Computed values

[HSE06] LiNbO3-type lithium metatantalate, hafnium replacing tantalum (remark: spin-orbit coupling matters here, and is left out; less sure for a partly filled d or f shell; the host's gap is unsure): transition level above valence band (+1/-1) = 1.11 eV, transition level below conduction band (+1/-1) = 4.32 eV
[DD-r2SCAN] hexagonal gallium mononitride, fluorine replacing nitrogen paired with germanium replacing gallium, μ_tot(q = +3) = 0 μB, μ_tot(q = +2) = 1 μB (remark: one charge is never the lowest (negative U); the pair isn't bound at some charges): transition level above valence band (+3/+2) = 1.65 eV, transition level below conduction band (+3/+2) = 2.04 eV
[rev-vdW-DF2] 2H-WS₂ (monolayer, free-standing), defect: NH₃_S (remark: such values missed their lab check): transition level above valence band (+2/+1) = -0.66 eV, transition level below conduction band (+2/+1) = 2.52 eV, transition level relative to the vacuum level (+2/+1) = -6.59 eV
[DD-RSH-CAM] Al1 As8 Ga7 (F4̄3m, No. 216), interstitial tantalum, ordered phase of the alloy (remark: a lower state may be missing; spin-orbit coupling matters here, and is left out; less sure for a partly filled d or f shell; this method missed its lab check): transition level above valence band (+2/+1) = 0.88 eV, transition level below conduction band (+2/+1) = 0.83 eV, transition level above valence band (+1/0) = 1.32 eV, transition level below conduction band (+1/0) = 0.38 eV
[G0W0@r2SCAN + r2SCAN relaxation energies] Al1 Ga3 P4 (P4̄3m, No. 215), arsenic replacing aluminum, ordered phase of the alloy (remark: not converged with the cell's size; not checked against measurements): transition level above valence band (+2/+1) = 0.99 eV, transition level above valence band (+1/0) = 1.41 eV
[DD-PBE0 on r2SCAN geometries] Ir_i in amorphous La₂O₃, energetically preferred site of each cell, arithmetic mean over cells (remark: not checked against measurements; a learned potential made the glass; charge or spin leaves the guest in some cells; an electronic state is unsure): transition level above valence band (0/-1) = 3.63 eV
[HSE06] zinc-blende GaP (F-43m), Pt on Ga's site, in its lowest form at each charge (remark: the spin is unsure; not checked against measurements): transition level above valence band (+1/0) = 0.29 eV, pressure coefficient of the transition level's height above the valence band (+1/0) = 2 meV/GPa, pressure coefficient of the transition level's depth below the conduction band (+1/0) = -22 meV/GPa
[DD-r2SCAN] monoclinic zirconium(IV) oxide (P2₁/c, No. 14), technetium replacing zirconium, μ_tot(q = +1) = 2 μB, μ_tot(q = 0) = 3 μB: transition level above valence band (+1/0) = 2.13 eV, transition level below conduction band (+1/0) = 3.88 eV
[HISS] rutile TiO2 (P42/mnm), Al on Ti's site, net spin 2 μB at charge +1 and 1 μB at charge 0 (remark: depends on the cell's size; the host itself traps this carrier about as well; this method missed its lab check): transition level above valence band (+1/0) = 0.87 eV, transition level below conduction band (+1/0) = 3.29 eV
[r²SCAN] carbon (C) (Fd3̄m, No. 227), silicon-vacancy complex, μ_tot(q = -1) = 1 μB, μ_tot(q = -2) = 0 μB (remark: this method missed its lab check): transition level above valence band (-1/-2) = 1.91 eV, transition level below conduction band (-1/-2) = 2.45 eV
[DD-r2SCAN] zinc-blende gallium monoarsenide (F4̄3m, No. 216), silicon replacing arsenic paired with an arsenic vacancy defect, μ_tot(q = +2) = 0 μB, μ_tot(q = +1) = 1 μB (remark: one charge is never the lowest (negative U)): transition level above valence band (+2/+1) = 0.40 eV, transition level below conduction band (+2/+1) = 0.95 eV
[DD-RSH-CAM] silicon carbodiimide nitride (Si₂CN₄) (Aea2, No. 41), titanium replacing carbon (remark: less sure for a partly filled d or f shell; the carriers may be the host's own; a charge may not be stable; this method missed its lab check): transition level above valence band (-3/-4) = 6.95 eV, transition level below conduction band (-3/-4) = 0.51 eV